First-principles data

Compound & Symmetry & Functional & Theoretical E$_g$ (direct) [eV] \\
\hline
LiTlCl$_2$ & Cmcm, No. 63 & HSE06 & 4.64 \\